Simulation summary

[harmonic transition-state theory on r2SCAN+rVV10//rev-vdW-DF2] the reaction cyclo[C(CH2CH3)(SiCl)CHCHCHCH]* → cyclo[C(CH2CH3)(Si)CHCHCHCH]* + Cl* on Ni/Si-terminated NiSi(010) (axes b < a < c) (remark: the same calculation in rev-vdW-DF2 missed its lab check on barriers): log10 k_fwd (s⁻¹) at 200 °C = 9.5, log10 k_fwd (s⁻¹) at 300 °C = 10.1, log10 k_fwd (s⁻¹) at 400 °C = 10.5, log10 k_b (s⁻¹ per site, unit coverages) at 300 °C = 8.7
[harmonic transition-state theory on RPBE//rev-vdW-DF2] step in which adsorbed CH3C(O)CC(CH)O and adsorbed O react to give adsorbed CH2C(O)CC(CH)O and adsorbed OH on Mo(110): common logarithm of the rate constant of the forward reaction in s⁻¹ per site, at 200 °C and unit coverages = -3.4, common logarithm of the rate constant of the forward reaction in s⁻¹ per site, at 300 °C and unit coverages = -0.6, common logarithm of the rate constant of the forward reaction in s⁻¹ per site, at 400 °C and unit coverages = 1.3, log10 k_b (s⁻¹ per site, unit coverages) at 300 °C = 10.3
[harmonic transition-state theory on optB88-vdW//rev-vdW-DF2] CH3N(ads) → CH2N(ads) + H(ads) on Al-terminated γ-TiAl(110) (remark: the same calculation in rev-vdW-DF2 missed its lab check on barriers): log10 k_fwd (s⁻¹) at 200 °C = 2.7, log10 k_fwd (s⁻¹) at 300 °C = 4.3, log10 k_fwd (s⁻¹) at 400 °C = 5.5, log10 k_b (s⁻¹ per site, unit coverages) at 300 °C = 2.6
[harmonic transition-state theory on optB88-vdW//rev-vdW-DF2] SiBr3(ads) → SiBr2(ads) + Br(ads) on hexagonal MoSi2(10-11) (Si termination) (remark: the same calculation in rev-vdW-DF2 missed its lab check on barriers; the surface itself rearranges): log10 k_fwd (s⁻¹) at 200 °C = 11.5, log10 k_fwd (s⁻¹) at 300 °C = 11.7, log10 k_fwd (s⁻¹) at 400 °C = 11.9, log10 k_b (s⁻¹ per site, unit coverages) at 300 °C = 3.9
[harmonic transition-state theory on RPBE//rev-vdW-DF2] step in which adsorbed CHCH(O)CHC and adsorbed O react to give adsorbed CCHCH(C)O and adsorbed OH on Ir(111) (remark: a much lower path may exist): common logarithm of the rate constant of the forward reaction in s⁻¹ per site, at 200 °C and unit coverages = -0.8, common logarithm of the rate constant of the forward reaction in s⁻¹ per site, at 300 °C and unit coverages = 1.7, common logarithm of the rate constant of the forward reaction in s⁻¹ per site, at 400 °C and unit coverages = 3.5, log10 k_b (s⁻¹ per site, unit coverages) at 300 °C = 3.4
[harmonic transition-state theory on rev-vdW-DF2] Rh(CH2CHCH2)(ads) → Rh(CH2CCH2)(ads) + H(ads) on Si-terminated RhSi(011) (MnP type, axes b < a < c) (remark: this method missed its lab check on barriers; the barrier may be too low, as DFT didn't follow the whole path): log10 k_fwd (s⁻¹) at 200 °C = -0.6, log10 k_fwd (s⁻¹) at 300 °C = 2.0, log10 k_fwd (s⁻¹) at 400 °C = 3.8, log10 k_b (s⁻¹ per site, unit coverages) at 300 °C = 7.9
[harmonic transition-state theory on rev-vdW-DF2] surface reaction CH3CH(CH2)NC(CH3)NCH(CH3)CH3_ads → CH3CH(CH3)NC(CH3)N_ads + CH3CHCH2_ads at the Al/Ni-terminated (110) surface of NiAl (remark: this method missed its lab check on barriers): log10 k_fwd (s⁻¹) at 200 °C = 5.7, log10 k_fwd (s⁻¹) at 300 °C = 7.1, log10 k_fwd (s⁻¹) at 400 °C = 8.1, log10 k_b (s⁻¹ per site, unit coverages) at 300 °C = 2.9
[harmonic transition-state theory on optB88-vdW//rev-vdW-DF2] dissociation of Cl from adsorbed SiCl3OC(CH3)(CHC(CH3)(O)), leaving SiCl2OC(CH3)(CHC(CH3)(O))* with Cl* also adsorbed, on the Si-terminated (111) facet of CoSi2 (remark: the same calculation in rev-vdW-DF2 missed its lab check on barriers; a lower, chelated state may have been missed): log10 k_fwd (s⁻¹) at 200 °C = 1.3, log10 k_fwd (s⁻¹) at 300 °C = 3.3, log10 k_fwd (s⁻¹) at 400 °C = 4.7
[harmonic transition-state theory on rev-vdW-DF2] Ta(cyclo[CCHCHCHCH])* dissociation on Al-terminated Al3Ta(110) (forming Ta* + cyclo[CCHCHCHCH]*) (remark: this method missed its lab check on barriers; only an estimate, as no saddle converged): log10 k_fwd (s⁻¹) at 200 °C = -13.7, log10 k_fwd (s⁻¹) at 300 °C = -9.0, log10 k_fwd (s⁻¹) at 400 °C = -5.6, log10 k_b (s⁻¹ per site, unit coverages) at 300 °C = 9.4
[harmonic transition-state theory on optB88-vdW//rev-vdW-DF2] Co(C2H4)(a) → Co(a) + C2H4(a) on the (0001) face of cobalt (remark: the same calculation in rev-vdW-DF2 missed its lab check on barriers; the saddle has no imaginary mode on a rigid slab): log10 k_fwd (s⁻¹) at 200 °C = 7.9, log10 k_fwd (s⁻¹) at 300 °C = 8.5, log10 k_fwd (s⁻¹) at 400 °C = 8.9, log10 k_b (s⁻¹ per site, unit coverages) at 300 °C = 10.6
[harmonic transition-state theory on optB88-vdW//rev-vdW-DF2] the reaction ZrCpCl2* → ZrCl2* + (Cp)* on Si-terminated ZrSi2(021) (axes c < a < b) (remark: the same calculation in rev-vdW-DF2 missed its lab check on barriers; close to its periodic image, so may depend on the cell's size; the barrier may be too low, as DFT didn't follow the whole path; a much lower path may exist): log10 k_fwd (s⁻¹) at 200 °C = -7.9, log10 k_fwd (s⁻¹) at 300 °C = -4.3, log10 k_fwd (s⁻¹) at 400 °C = -1.7, log10 k_b (s⁻¹ per site, unit coverages) at 300 °C = 4.7
[harmonic transition-state theory on rev-vdW-DF2] rearrangement of Hf(NH)Cl3* into Hf(HCl)NCl2* on the Hf/N termination of HfN(100) (remark: this method missed its lab check on barriers; the program warned about an electronic state; probably too high; no saddle, and the path may rise further): log10 k_fwd (s⁻¹) at 200 °C = -18.9, log10 k_fwd (s⁻¹) at 300 °C = -13.2, log10 k_fwd (s⁻¹) at 400 °C = -9.1
[harmonic transition-state theory on RPBE//rev-vdW-DF2] loss of a C atom from COH* to the Al/Rh-terminated RhAl(110) surface, leaving OH* + C*: log10 k_fwd (s⁻¹) at 200 °C = 1.6, log10 k_fwd (s⁻¹) at 300 °C = 3.6, log10 k_fwd (s⁻¹) at 400 °C = 4.9, log10 k_b (s⁻¹ per site, unit coverages) at 300 °C = 9.5
[harmonic transition-state theory on rev-vdW-DF2] B2_ad → 2 B_ad on Rh(111) (remark: this method missed its lab check on barriers): log10 k_fwd (s⁻¹) at 200 °C = 6.8, log10 k_fwd (s⁻¹) at 300 °C = 7.9, log10 k_fwd (s⁻¹) at 400 °C = 8.7, log10 k_b (s⁻¹ per site, unit coverages) at 300 °C = 7.3
[harmonic transition-state theory on RPBE//rev-vdW-DF2] cleavage of oxygen from surface-bound CO2, with CO and O both staying adsorbed, on TaSi2(10-12) terminated by silicon (remark: the surface itself rearranges; the reactant is unbound in this method, so this means little): log10 k_fwd (s⁻¹) at 200 °C = 11.7, log10 k_fwd (s⁻¹) at 300 °C = 12.2, log10 k_fwd (s⁻¹) at 400 °C = 12.5
[harmonic transition-state theory on optB88-vdW//rev-vdW-DF2] CH2CHCHCH2O* dissociation to CH2CHCHCH2* + O* at the (0001) surface of ruthenium (remark: the same calculation in rev-vdW-DF2 missed its lab check on barriers): log10 k_fwd (s⁻¹) at 200 °C = 7.1, log10 k_fwd (s⁻¹) at 300 °C = 8.2, log10 k_fwd (s⁻¹) at 400 °C = 9.0, log10 k_b (s⁻¹ per site, unit coverages) at 300 °C = -0.6
[harmonic transition-state theory on r2SCAN+rVV10//rev-vdW-DF2] the reaction AlHBr2* → AlHBr* + Br* on W(110) (remark: the same calculation in rev-vdW-DF2 missed its lab check on barriers; the saddle is mainly another motion than the bond's breaking): log10 k_fwd (s⁻¹) at 200 °C = 11.4, log10 k_fwd (s⁻¹) at 300 °C = 11.5, log10 k_fwd (s⁻¹) at 400 °C = 11.6, log10 k_b (s⁻¹ per site, unit coverages) at 300 °C = 5.1, log10 of the reaction probability per incident gas molecule at 300 °C = 0.0
[harmonic transition-state theory on rev-vdW-DF2] reaction Ti(NH)* → Ti* + NH* on N/Ti-terminated TiN(100) (remark: this method missed its lab check on barriers): log10 k_fwd (s⁻¹) at 200 °C = -12.1, log10 k_fwd (s⁻¹) at 300 °C = -7.8, log10 k_fwd (s⁻¹) at 400 °C = -4.9, log10 k_b (s⁻¹ per site, unit coverages) at 300 °C = 10.8
[harmonic transition-state theory on rev-vdW-DF2] reaction NbH2Cp2* → NbH2(Cp)* + (Cp)* on Si-terminated NbSi2(10-12) (remark: this method missed its lab check on barriers; a much lower path may exist; the saddle is mainly another motion than the bond's breaking): log10 k_fwd (s⁻¹) at 200 °C = -6.4, log10 k_fwd (s⁻¹) at 300 °C = -3.0, log10 k_fwd (s⁻¹) at 400 °C = -0.7
[harmonic transition-state theory on rev-vdW-DF2] the reaction SiClF* → SiCl* + F* on Ru/Si-terminated CsCl-type RuSi(110) (remark: this method missed its lab check on barriers): log10 k_fwd (s⁻¹) at 200 °C = 4.5, log10 k_fwd (s⁻¹) at 300 °C = 5.9, log10 k_fwd (s⁻¹) at 400 °C = 6.8, log10 k_b (s⁻¹ per site, unit coverages) at 300 °C = 11.8
[harmonic transition-state theory on rev-vdW-DF2] reaction Mo((CH3)3CN)2(N(CH3)2)2(NH2)* → Mo((CH3)3CN)2(N(CH3)2)2(NH)* + H* on Mo/N-terminated β-Mo2N(001) (remark: this method missed its lab check on barriers): log10 k_fwd (s⁻¹) at 200 °C = 2.1, log10 k_fwd (s⁻¹) at 300 °C = 4.2, log10 k_fwd (s⁻¹) at 400 °C = 5.7, log10 k_b (s⁻¹ per site, unit coverages) at 300 °C = 2.1
[harmonic transition-state theory on optB88-vdW//rev-vdW-DF2] the reaction SiBr3N(CH3)2* → SiBr2N(CH3)2* + Br* on Si-terminated C49-TiSi2(021) (axes a < c < b) (remark: the same calculation in rev-vdW-DF2 missed its lab check on barriers): log10 k_fwd (s⁻¹) at 200 °C = 8.2, log10 k_fwd (s⁻¹) at 300 °C = 8.9, log10 k_fwd (s⁻¹) at 400 °C = 9.4, log10 k_b (s⁻¹ per site, unit coverages) at 300 °C = -0.4, log10 of the reaction probability per incident gas molecule at 300 °C = -2.2
[harmonic transition-state theory on r2SCAN+rVV10//rev-vdW-DF2] splitting of adsorbed SiC into C and Si adatoms on Al/Sc-terminated Al3Sc(111) (remark: the same calculation in rev-vdW-DF2 missed its lab check on barriers): log10 k_fwd (s⁻¹) at 200 °C = 7.8, log10 k_fwd (s⁻¹) at 300 °C = 8.6, log10 k_fwd (s⁻¹) at 400 °C = 9.2
[harmonic transition-state theory on r2SCAN+rVV10//rev-vdW-DF2] dissociation of Al(acac)(CH3)* into Al(CH3)* and acac* on Al/Ir-terminated IrAl(110), acac: acetylacetonate (remark: the same calculation in rev-vdW-DF2 missed its lab check on barriers; the saddle has no imaginary mode on a rigid slab; the surface itself rearranges; DFT didn't follow the whole path): log10 k_fwd (s⁻¹) at 200 °C = -2.7, log10 k_fwd (s⁻¹) at 300 °C = 0.1, log10 k_fwd (s⁻¹) at 400 °C = 2.1, log10 k_b (s⁻¹ per site, unit coverages) at 300 °C = 5.6